First-principles data

## HfZr$_4$N (space group C2/c, no. 15), interstitial C (C$_{i}$)
r2SCAN meta-GGA results
binding energy of one added C atom: 1.91 eV
volume that one added C atom takes up: 5.5 Å³
change of the cell's net moment with one C atom added: 0.00 μB

## CoNi3Si4 (space group P21/m), interstitial C
r2SCAN meta-GGA results
binding energy of one added C atom: -2.77 eV
volume that one added C atom takes up: 8.2 Å³
change of the cell's net moment with one C atom added: 0.00 μB

## L10 CoPt, interstitial C (C$_{i}$)
r2SCAN meta-GGA results
binding energy of one added C atom: -1.64 eV
volume that one added C atom takes up: 6.1 Å³
change of the cell's net moment with one C atom added: -1.04 μB

## hexagonal Ti$_5$Si$_3$, interstitial C (C$_{i}$)
r2SCAN meta-GGA results
binding energy of one added C atom: 1.93 eV
volume that one added C atom takes up: -0.2 Å³
change of the cell's net moment with one C atom added: 0.00 μB

## TaW$_7$ (space group P4/mmm, no. 123), interstitial C (C$_{i}$)
r2SCAN meta-GGA results
binding energy of one added C atom: -1.16 eV
volume that one added C atom takes up: 9.7 Å³
change of the cell's net moment with one C atom added: 0.00 μB

## Fe3AlSi2 (space group P4/mmm), interstitial C
r2SCAN meta-GGA results
binding energy of one added C atom: -2.01 eV
volume that one added C atom takes up: 10.1 Å³
change of the cell's net moment with one C atom added: 0.00 μB

## Sc$_5$SiS$_4$ (space group I4/m, no. 87), interstitial C (C$_{i}$)
r2SCAN meta-GGA results
binding energy of one added C atom: -2.13 eV
volume that one added C atom takes up: 13.8 Å³
change of the cell's net moment with one C atom added: 0.00 μB

## hexagonal Mg$_3$BN$_3$, interstitial C (C$_{i}$)
r2SCAN meta-GGA results
binding energy of one added C atom: -3.95 eV
volume that one added C atom takes up: 13.5 Å³
change of the cell's net moment with one C atom added: 2 μB

## ScNi$_2$Ge (space group P6$_3$/mmc, no. 194), interstitial C (C$_{i}$)
r2SCAN meta-GGA results
binding energy of one added C atom: -1.44 eV
volume that one added C atom takes up: 12.1 Å³
change of the cell's net moment with one C atom added: 0.00 μB

## hexagonal GdInO$_3$, interstitial C (C$_{i}$)
r2SCAN meta-GGA results
remark: with one O atom pushed out of its site
binding energy of one added C atom: -5.07 eV
volume that one added C atom takes up: 8.0 Å³

## CaPt$_4$Si$_2$ (space group P4$_2$/mnm, no. 136), interstitial C (C$_{i}$)
r2SCAN meta-GGA results
binding energy of one added C atom: -3.09 eV
volume that one added C atom takes up: 11.9 Å³
change of the cell's net moment with one C atom added: 0.00 μB

## NbSiO$_4$ (space group I4$_1$/amd, no. 141), interstitial C (C$_{i}$)
r2SCAN meta-GGA results
remark: with one O atom pushed out of its site, with the framework broken
binding energy of one added C atom: -4.16 eV

## La$_3$Ni$_4$P$_4$O$_2$ (space group I4/mmm, no. 139), interstitial C (C$_{i}$)
r2SCAN meta-GGA results
binding energy of one added C atom: -0.88 eV
volume that one added C atom takes up: 4.9 Å³
change of the cell's net moment with one C atom added: 0.00 μB

## Ni$_{13}$Pt$_2$ (space group P$\bar{1}$, no. 2), interstitial C (C$_{i}$)
r2SCAN meta-GGA results
binding energy of one added C atom: -0.85 eV
volume that one added C atom takes up: 6.8 Å³
change of the cell's net moment with one C atom added: -2.69 μB

## inverse spinel MgGa$_2$O$_4$ (space group Imma, no. 74), interstitial C (C$_{i}$)
r2SCAN meta-GGA results
binding energy of one added C atom: -5.86 eV
volume that one added C atom takes up: 12.5 Å³
change of the cell's net moment with one C atom added: 0.00 μB

## SrZnO2 (space group Pnma), interstitial C
r2SCAN meta-GGA results
binding energy of one added C atom: -4.06 eV
volume that one added C atom takes up: 11.9 Å³
change of the cell's net moment with one C atom added: 2 μB

## HfTi$_3$N$_2$ (space group Amm2, no. 38), interstitial C (C$_{i}$)
r2SCAN meta-GGA results
binding energy of one added C atom: 0.90 eV
volume that one added C atom takes up: 3.5 Å³
change of the cell's net moment with one C atom added: 0.00 μB

## tetragonal WSi$_2$, interstitial C (C$_{i}$)
DFT (PBEsol) results
binding energy of one added C atom: -4.39 eV
volume that one added C atom takes up: 9.2 Å³
change of the cell's net moment with one C atom added: 0.00 μB

## Mg$_{17}$GaAl$_{11}$ (space group Cm, no. 8), interstitial C (C$_{i}$)
r2SCAN meta-GGA results
binding energy of one added C atom: -1.26 eV
volume that one added C atom takes up: 2.1 Å³
change of the cell's net moment with one C atom added: 0.00 μB

## Zr$_2$Al$_4$C$_5$ (space group R$\bar{3}$m, no. 166), C self-interstitial (C$_{i}$)
r2SCAN meta-GGA results
remark: with the framework broken
binding energy of one added C atom: -1.76 eV

## Zr$_3$TiN$_4$ (space group R$\bar{3}$m, no. 166), interstitial C (C$_{i}$)
r2SCAN meta-GGA results
binding energy of one added C atom: -3.46 eV
volume that one added C atom takes up: 11.3 Å³
change of the cell's net moment with one C atom added: 0.00 μB

## Ni$_5$Ge$_2$ (space group P6$_3$cm, no. 185), interstitial C (C$_{i}$)
r2SCAN meta-GGA results
binding energy of one added C atom: -1.66 eV
volume that one added C atom takes up: 8.2 Å³
change of the cell's net moment with one C atom added: 0.00 μB

## Sc$_3$MoN$_4$ (space group P2/c, no. 13), interstitial C (C$_{i}$)
r2SCAN meta-GGA results
binding energy of one added C atom: -3.83 eV
volume that one added C atom takes up: 14.0 Å³
change of the cell's net moment with one C atom added: 2 μB

## HfZr$_5$N$_5$ (space group C2/m, no. 12), interstitial C (C$_{i}$)
r2SCAN meta-GGA results
binding energy of one added C atom: 2.17 eV
volume that one added C atom takes up: 1.8 Å³
change of the cell's net moment with one C atom added: 0.00 μB

## BaMg$_3$Ga$_2$ (space group C2/m, no. 12), interstitial C (C$_{i}$)
r2SCAN meta-GGA results
binding energy of one added C atom: -1.53 eV
volume that one added C atom takes up: 5.3 Å³
change of the cell's net moment with one C atom added: 0.00 μB

## ScPdPt$_6$ (space group P4/mmm, no. 123), interstitial C (C$_{i}$)
r2SCAN meta-GGA results
binding energy of one added C atom: -1.64 eV
volume that one added C atom takes up: 9.1 Å³
change of the cell's net moment with one C atom added: 0.00 μB

## Cd$_3$BeSe$_4$ (space group P$\bar{4}$3m, no. 215), interstitial C (C$_{i}$)
r2SCAN+rVV10 results
binding energy of one added C atom: -4.83 eV
volume that one added C atom takes up: 17.6 Å³
change of the cell's net moment with one C atom added: 2 μB

## Ti$_4$GeN$_2$ (space group Cmcm, no. 63), interstitial C (C$_{i}$)
r2SCAN meta-GGA results
binding energy of one added C atom: -1.83 eV
volume that one added C atom takes up: 6.9 Å³
change of the cell's net moment with one C atom added: 0.00 μB

## Zr$_3$Ge (space group P4$_2$/n, no. 86), interstitial C (C$_{i}$)
r2SCAN meta-GGA results
binding energy of one added C atom: 0.69 eV
volume that one added C atom takes up: 4.3 Å³
change of the cell's net moment with one C atom added: 0.36 μB

## CoGa$_2$Al$_6$ (space group P$\bar{6}$2m, no. 189), interstitial C (C$_{i}$)
r2SCAN meta-GGA results
binding energy of one added C atom: -1.32 eV
volume that one added C atom takes up: 5.1 Å³
change of the cell's net moment with one C atom added: 0.00 μB

## Pd$_3$Sn$_4$ (space group C2/m, no. 12), interstitial C (C$_{i}$)
r2SCAN meta-GGA results
binding energy of one added C atom: -3.31 eV
volume that one added C atom takes up: 8.2 Å³
change of the cell's net moment with one C atom added: 0.00 μB

## Co2AlSi2 (space group P-3m1), interstitial C
DFT-LDA results
binding energy of one added C atom: -2.40 eV
volume that one added C atom takes up: 8.8 Å³
change of the cell's net moment with one C atom added: 0.00 μB